First-principles data

Within r2SCAN on r2SCAN+rVV10 geometries, a Sn atom (bonded to 4 Cl, and to O of the surface) of intact adsorbed SnCl4 on α-cristobalite SiO2(101) with 2.4 OSiMe3 and 2.4 OH per nm² (coverage 0.61 per nm²) (remark: one of several forms of this termination) is found to have a ground-state QTAIM charge of Sn of 2.09 e.

Sn_B in ZrB2 (zirconium boride) in P6/mmm was studied in r2SCAN, where its QTAIM atomic charge q(Sn) equals -0.53 e, its Sn site moment, m(Sn) equals 0 Bohr magnetons, its relaxation volume ΔV_rel equals 19.4 Å3, its closest Sn-B contact equals 2.11 Å and its closest Sn-Zr contact equals 2.68 Å.

Within r2SCAN, Sn_Si in TiSi2 (titanium disilicide) in Cmcm (most favorable crystallographically distinct site) is found to have a QTAIM atomic charge q(Sn) of -0.20 e, a Sn site moment, m(Sn) of 0 Bohr magnetons, a relaxation volume ΔV_rel of 10.9 Å3, a closest Sn-Si contact of 2.63 Å and a closest Sn-Ti contact of 2.74 Å.

Within r2SCAN, Sn on Si's site in Ti3SiC2 in P63/mmc is found to have a QTAIM atomic charge q(Sn) of -0.73 e, a Sn site moment, m(Sn) of 0 Bohr magnetons, a relaxation volume ΔV_rel of 7.8 Å3, a closest Sn-Ti contact of 2.76 Å and a closest Sn-Si contact of 3.11 Å.